With r2SCAN with a full core hole, we obtain for an O atom (neighbours Ga at 1.85 Å (which has 4 O), Zn at 1.90 Å (4 O), Zn at 2.07 Å (5 O)) in amorphous InGaZnO4 (cooled at 3 K/ps) (defect-free, quenched sample 5, 1 eV broadening, energy scale calibrated to ZnO's measured peak) (remark: such values missed their lab check; a learned potential made the glass) an O K-edge onset energy (σ = 0.25 Mb) of 532.09 eV, a normalized first moment of the O K-edge XAS spectrum over 528–548 eV of 538.53 eV, a photon energy of the 1st of 3 absorption maxima at the oxygen K edge of 534.8 eV, an energy position of oxygen K-edge XANES peak 2 of 3 of 540.2 eV and an energy of the 3rd of 3 absorption maxima at the oxygen K edge of 545.7 eV.

With LAK with a full core hole on r2SCAN geometries, we obtain for an O atom (neighbours Ga at 1.83 Å (which has 5 O), Zn at 1.84 Å (4 O), Zn at 1.97 Å (4 O)) in amorphous Ga-Zn mixed oxide with a molar Ga-to-Zn ratio of 2:1 (defect-free, quenched sample 8, rearranged to a lower form, 1 eV broadening, energy scale calibrated to ZnO's measured peak) (remark: such values missed their lab check; a learned potential made the glass) an O K-edge onset energy (σ = 0.25 Mb) of 531.94 eV, a normalized first moment of the O K-edge XAS spectrum over 528–548 eV of 538.84 eV, a photon energy of the 1st of 3 absorption maxima at the oxygen K edge of 535.9 eV, an energy position of oxygen K-edge XANES peak 2 of 3 of 540.8 eV and an energy of the 3rd of 3 absorption maxima at the oxygen K edge of 544.7 eV.